DFT results

r²SCAN run on Ruddlesden-Popper barium orthostannate [I4/mmm], ε_[100] = +3%, uniaxial finished: strain energy Es = 6.648 meV/atom, uniaxial stress (tension positive) = 4.402 GPa
r²SCAN run on ordered CaGa₀.₅Al₀.₅ [Cmcm] finished: cell volume per atom = 24.6 Å^3/atom
GGA-PBEsol run on Mg₃O₈SiZn₃ [C2/m] finished: cell volume per atom = 9.8 Å^3/atom
r2SCAN+D3(BJ) run on PtS₃Se₃Sn₂ [P3m1], at 2 GPa (remark: without LO-TO splitting) finished: highest-frequency Γ mode without LO–TO splitting = 348 1/cm
GGA-PBEsol run on LuY₄ [I4/m] finished: B0 = 43 GPa
r2SCAN+D3(BJ)-ATM run on LiLu2NbO6 [R3], on the lattice of LiSc2NbO6 finished: mean electronic dielectric constant ε∞ = 4.228, directionally averaged long-wavelength refractive index = 2.056, double refraction (ne − no) = -0.044
r2SCAN+D3(BJ)-ATM run on HgLi₂S₃SeSi [Cm] (remark: without LO-TO splitting) finished: highest-frequency Γ mode without LO–TO splitting = 528 1/cm
DD-r2SCANH run on Cd₂MgSe₄Zn [R3m] finished: theoretical electronic band gap = 2.35 eV
GGA-PBEsol run on Al₂Au₂GaNiTi₃ [Amm2] finished: E_f = -0.54 eV atom⁻¹
r²SCAN run on Pd₂Pt [I4/mmm] (remark: without LO-TO splitting) finished: highest-frequency Γ mode without LO–TO splitting = 195 1/cm
r²SCAN run on GaMn₄Si₄Zn₃ [Amm2], at the lattice parameters of Mn₄Zn₃GaGe₄ finished: magnetization M = 0.81 μ_B/atom
SCAN+rVV10 run on AuI₂Tl [C2/m] finished: CBM effective mass = 0.42 m₀